Computed values

| Compound | Symmetry | System | Functional | Remark | Result |
|---|---|---|---|---|---|
| tetragonal rutile tin dioxide | - | copper replacing tin (Cu_Sn), defect conc. 1E20/cm3, q = -1, 2 unpaired e⁻, excl. free-carrier scattering | HSE06 (partly with r²SCAN force constants) + T-matrix and Boltzmann transport | the same calculation in r2SCAN missed its lab check on dopants that give free carriers; the defect's scattering is probably a little low; leaves out scattering by the defect's spin or reorientation | average phonon-defect scattering rate at 1.5 THz due to force-constant changes only 0.29 ns⁻¹; average phonon-defect scattering rate at 2 THz due to force-constant changes only 0.98 ns⁻¹; average phonon-defect scattering rate at 3 THz due to force-constant changes only 10 ns⁻¹; average phonon-defect scattering rate at 4 THz due to force-constant changes only 42 ns⁻¹; average phonon-defect scattering rate at 6 THz due to force-constant changes only 38 ns⁻¹; average phonon-defect scattering rate at 8 THz due to force-constant changes only 58 ns⁻¹ |
| zinc-blende gallium arsenide | F-43m, no. 216 | gold replacing gallium (Au_Ga), charge q = 0, 2S = 2, n_def = 1×10²⁰ cm⁻³ | r²SCAN + T-matrix and Boltzmann transport | this method missed its lab check; leaves out scattering by the defect's spin or reorientation; rough, as its electronic state depends on the k-points; sensitive to a small gap between the defect's levels | average phonon-defect scattering rate at 0.5 THz due to force-constant changes only 0.41 ns⁻¹; average phonon-defect scattering rate at 1 THz due to force-constant changes only 18 ns⁻¹; average phonon-defect scattering rate at 1.5 THz due to force-constant changes only 170 ns⁻¹; average phonon-defect scattering rate at 2 THz due to force-constant changes only 73 ns⁻¹; average phonon-defect scattering rate at 3 THz due to force-constant changes only 52 ns⁻¹; average phonon-defect scattering rate at 4 THz due to force-constant changes only 6.2 ns⁻¹ |